Calculated properties

At the HSE06-D3(BJ)//r2SCAN+rVV10 level, the reaction O-AlMe(OiPr)* + N2O → O-Al(OMe)(OiPr)* + N2 (oxidant's insertion; following O-H* + AlMe2(OiPr) → O-AlMe(OiPr)* + CH4; the grafted Al is bonded to one O and one OH of the surface) on α-cristobalite SiO2(101) with 4.9 single silanols per nm² (1.63 nm² cell) shows a calculated gap of the thin slab with its surface states (before the step) of 6.22 eV, a highest occupied level of the slab (before the step, relative to vacuum) of -7.50 eV, a lowest unoccupied level of the slab (before the step, relative to vacuum) of -1.28 eV, a calculated gap of the thin slab with its surface states (at the transition state) of 3.73 eV, a calculated gap of the thin slab with its surface states (after the step, with any gaseous product gone) of 5.99 eV and a highest occupied level of the slab (after the step, with any gaseous product gone, relative to vacuum) of -7.32 eV.

According to r2SCAN+rVV10, the etch step (*N)(*O)2Si(NH2) + HF(g) + HF(g) → (*O)2SiF(NH2) + *NH + HF(g) (HF breaking the Si-N back bond, with a second HF as the proton's relay) on NH2/OH/NH-terminated a-Si2N2O (1.7, 3.4 and 3.4 groups/nm², respectively) (fourfold-coordinated Si, initially 1.63/1.64 Å from its O neighbors and 1.71/1.72 Å from its N neighbors, 1.72 Å bond dissociates, 1.18 nm² simulation cell) (remark: its edge-sharing tetrahedra may be unusually reactive; one patch of a glass that a learned potential made; one site of one small amorphous model; the surface is metastable, as it has a lower form) has a calculated gap of the thin slab with its surface states (after the step, with any gaseous product gone) of 4.37 eV.

At the HSE06-D3(BJ)//r2SCAN+rVV10 level, the etch step (*Si)2(*SiH)SiF + HF(g) + H2O(g) → (*Si)(*SiH)SiF2 + *SiH + H2O(g) (HF breaking the Si-Si back bond, with H2O as the proton's relay; doped with As; As in place of a subsurface Si, two bonds from the site) on Si(100)-(2×1):H with one H per dimer atom (1.18 nm² surface cell) (remark: a state is metallic, and so sensitive to the k-mesh; for very heavy doping, and the dopant's effect is uncertain by about 0.1 eV; its electronic state is in doubt; its k-points omit Γ, so the gap may be too wide) shows a calculated gap of the thin slab with its surface states (after the step, with any gaseous product gone) of 0.06 eV.

At the HSE06-D3(BJ)//r2SCAN+rVV10 level, the etch step (*N)2SiF2 + F2(g) → (*N)SiF3 + *NF (F2 breaking the Si-N back bond; once the site has reacted with 1 HF) on a-Si3N4 with coverages of 4.3 nm⁻² for F and 4.3 nm⁻² for NH (fourfold-coordinated Si, initially 1.58/1.58 Å from its F neighbors and 1.72/1.74 Å from its N neighbors, 1.74 Å bond dissociates, 1.16 nm² simulation cell) (remark: its edge-sharing tetrahedra may be unusually reactive; one patch of a glass that a learned potential made; one site of one small amorphous model; the surface is metastable, as it has a lower form) shows a calculated gap of the thin slab with its surface states (after the step, with any gaseous product gone) of 4.95 eV, a highest occupied level of the slab (after the step, with any gaseous product gone, relative to vacuum) of -7.22 eV and a lowest unoccupied level of the slab (after the step, with any gaseous product gone, relative to vacuum) of -2.27 eV.

At the HSE06-D3(BJ)//r2SCAN+rVV10 level, the etch step (*Ge)(*GeH)GeI2 + HI(g) → (*Ge)GeI3 + *GeH2 (HI breaking the Ge-Ge chain bond; once the site has reacted with 1 HI) on Ge(110), with one H on each top Ge atom (1.36 nm² cell) (remark: its k-points omit Γ, so the gap may be too wide; other bonds change too; the saddle covers only a later part of the step) shows a calculated gap of the thin slab with its surface states (at the transition state) of 0.92 eV.

According to HSE06-D3(BJ)//r2SCAN+rVV10, the etch step (*C)3CF + HF(g) → (*C)2CF2 + *CH (HF breaking the C-C back bond) on fully F-terminated diamond(111) (1 ML, one F per top-layer C) (0.88 nm² surface cell) (remark: its k-points omit Γ, so the gap may be too wide) has a calculated gap of the thin slab with its surface states (before the step) of 3.47 eV, a highest occupied level of the slab (before the step, relative to vacuum) of -9.03 eV, a lowest unoccupied level of the slab (before the step, relative to vacuum) of -5.56 eV, a calculated gap of the thin slab with its surface states (at the transition state) of 3.31 eV and a calculated gap of the thin slab with its surface states (with the products adsorbed) of 3.41 eV.

According to r2SCAN+rVV10, the etch step *Al + *OH + HCl(g) + H2O(g) → *Al-Cl + H2O(g) + H2O(g) (HCl turning OH into H2O, with H2O as the proton's relay) on AlN(10-10) with each topmost Al capped by one OH and each topmost N by one H (0.93 nm² surface cell) (remark: the saddle covers only a later part of the step; the surface is metastable, as it has a lower form) has a calculated gap of the thin slab with its surface states (at the transition state) of 5.07 eV.

At the HSE06-D3(BJ)//r2SCAN+rVV10 level, the etch step PF3(g) → F (on 2 Mg) + PF2 (on 2 Mg and 1 O), with the surface's Mg-O parted (PF3 breaking its P-F bond) on adsorbate-free MgO(100) (1.41 nm² surface cell) shows a calculated gap of the thin slab with its surface states (before the step) of 4.86 eV, a highest occupied level of the slab (before the step, relative to vacuum) of -6.12 eV and a lowest unoccupied level of the slab (before the step, relative to vacuum) of -1.26 eV.